First-principles data

tetragonal AgCu4Al2(100) surface (No. 139), thickness t = 7.5 Å by HSE06 hybrid DFT => calculated band gap 0.00 eV
rhombohedral MnPtF6(10-10) surface (No. 148), thickness t = 6.0 Å by r2SCAN meta-GGA (remark: not the ground state) => largest spin moment on one atom 4.061 μB
cubic Fe3Ge(110) surface (No. 225), thickness t = 6.0 Å by DFT (PBEsol) => surface energy 2.21 J/m2
SrMg2Sn2 (P4/nmm), (100) surface, 7.1 Å film by HISS+SOC (remark: doubtful: it includes the strain energy of another functional's geometry) => surface energy 0.60 J/m2
Ca4LaSe5, slab model of the (001) surface, around 15 Å thick, {100} surface in the parent cubic setting, substitutional Sr on the outermost Ca sites by PBEsol+D3(BJ) => density of states within about 0.2 eV of the Fermi level 0.160 states/eV per atom
orthorhombic ScGaAl(001) surface (No. 62), thickness t = 7.9 Å by DFT-LDA => density of states within about 0.2 eV of the Fermi level 0.658 states/eV per atom
tetragonal Pd4Te(001) surface (No. 114), thickness t = 11.5 Å by vdW-DF2 => density of states within about 0.2 eV of the Fermi level 0.661 states/eV per atom
rhombohedral CsK2YI6 (No. 146), neutral Cs(K) (site 1 of 2), 30-atom host supercell by CAM-B3LYP => calculated widest gap near the Fermi level 7.460 eV, calculated gap between filled and empty levels 7.460 eV